Simulation summary

r2SCAN with spin–orbit coupling predicts that hole carriers in F7 Ge1 Sc1 (#11) (remark: The holes are so heavy that they may hop rather than move in bands, which the calculation assumes) has a thermoelectric power (TEP) at 600 K with doping of 1e+18 per cubic centimetre of 793 μV/K, a thermoelectric power (TEP) at 600 K with doping of 1e+19 per cubic centimetre of 595 μV/K, a thermoelectric power (TEP) at 600 K with doping of 1e+20 per cubic centimetre of 397 μV/K and a thermoelectric power (TEP) at 600 K with doping of 1e+21 per cubic centimetre of 207 μV/K.
HSE06 with spin–orbit coupling predicts that holes in KHgF3 (Pm-3m) has a thermoelectric power (TEP) at 600 K with doping of 1e+18 per cubic centimetre of 732 μV/K, a thermoelectric power (TEP) at 600 K with doping of 1e+19 per cubic centimetre of 533 μV/K, a thermoelectric power (TEP) at 600 K with doping of 1e+20 per cubic centimetre of 335 μV/K and a thermoelectric power (TEP) at 600 K with doping of 1e+21 per cubic centimetre of 138 μV/K.